DFT-r2SCAN run on TiO2 (P42/mnm, tetragonal), (111) surface, rutile-type structure, 15.3 Å slab, relaxed in the 1×1 cell, a corrugated cut whose sides interlock by 0.24 Å, with O outermost on both sides (remark: may depend on the slab's thickness; the clean faces are a reconstruction, which may need heat to form; may be a surface state) finished: IP (minimum of 2 distinct values) = 6.90 eV, ionisation potential, upper of its 2 distinct values = 9.38 eV